Computed values

Calculations on monoclinic Sc5InN6 (C2/m, No. 12) with SevenNet-0 (machine-learned potential) yield a polycrystalline shear modulus in the Voigt-Reuss-Hill approximation of 102.1 GPa, a modulus of elasticity (Hill average) of 260.0 GPa, a Poisson's ratio νH in the Hill approximation of 0.273, a vL (polycrystal) of 8.079 km/s, a vt (polycrystal) of 4.514 km/s and an elastic Debye temperature θD of 659.0 K. Calculations on tetragonal YScInN3 (I4mm, No. 107) with SevenNet-l3i5 (machine-learned potential) (remark: without LO-TO splitting) yield a top zone-centre optical mode of 562 cm-1. Calculations on the (11-20) surface of trigonal Au3AgIn (P3m1, No. 156) (d_slab = 4.6 Å) with PBEsol yield a vacuum work function of 4.88 eV. With SevenNet-0 (machine-learned potential), we obtain for the (10-10) surface of hexagonal YGaPb (P-62m, No. 189) (d_slab = 13.3 Å) a surface energy γ of 0.70 J/m2. With PBEsol, we obtain for a neutral Mo-on-Ta antisite (site 2 of 2) in TaMoN2 (P3m1) (32-atom cell, from the pure elements) a defect formation energy of 0.79 eV. Calculations on the (100) surface of orthorhombic SiSn (Pmma, No. 51) (H-terminated 16.6 Å slab) with LDA yield a calculated minimum vertical band gap of 0.792 eV. Calculations on an ultrathin sheet of platinum(IV) selenide (PtSe2) with PBEsol yield an electron affinity (EA) of 4.33 eV. With PBEsol, we obtain for the (11-20) surface of rhombohedral Zr2CSe (R-3m, No. 166) (d_slab = 5.2 Å) an average nearest-neighbor distance of 2.377 Å, a distance between the top and bottom atomic planes of the slab of 4.088 Å and a smallest interatomic separation of 2.212 Å. With PET-OMat-S (machine-learned potential), we obtain for the (100) surface of tetragonal SrCuNiAs2 (I-4m2, No. 119) (d_slab = 4.1 Å) a surface energy γ of 0.71 J/m2. Calculations on the (10-10) surface of ω-titanium (d_slab = 10.6 Å) with PBE yield a vacuum work function of 3.51 eV. In experiments on Ti (P63/mmc), the work function is 4.3 eV. With r²SCAN, we obtain for a neutral O-site vacancy (v(O)) (3-fold site) in tetragonal YInV2O8 (I-4, No. 82) (supercell of 24 atoms) a mean outward displacement of first-shell atoms from the defect site of 0.021 Å and a greatest distance moved by any host atom of 0.460 Å. Calculations on a (110)-oriented film of strontium monosulfide (SrS) (approximately 8 Å thick) with HSE06@PBE yield an E_vac − E_VBM of 4.89 eV.